1. baddeleyite-type hafnium oxide, Li-La pair (Li_i–La_Hf), charge +2, spin 1, about C1 symmetry, nucleus: Li with 5 O at 1.80 to 2.26 Å and 3 Hf at 2.51 to 2.78 Å, part of the defect, 2.03 Å from the atom with the most spin: DD-PBE0 on HSE06 geometries isotropic ⁷Li hyperfine coupling a -2.18 MHz, axial ⁷Li hyperfine coupling b (A∥ = a + 2b) -0.81 MHz, quadrupole coupling eQVzz/h of ⁷Li 0.20 MHz, net spin on the atom (in its Voronoi cell) -0.008 electrons
2. beta-gallium oxide, Li-Li pair (Li_i–Li_Ga), charge 0, spin 1/2, on the Ga site with 4 O at a mean 1.84 Å, about C1 symmetry, nucleus: Li with 4 O at 1.79 to 2.10 Å, 1 Li at 2.24 Å and 1 Ga at 2.54 Å, part of the defect, 1.9 Å from the atom with the most spin: r2SCAN on HSE06 geometries (remark: a lower, rearranged state exists) isotropic ⁷Li hyperfine coupling a -2.16 MHz, axial ⁷Li hyperfine coupling b (A∥ = a + 2b) 2.89 MHz, quadrupole coupling eQVzz/h of ⁷Li -0.28 MHz, net spin on the atom (in its Voronoi cell) -0.001 electrons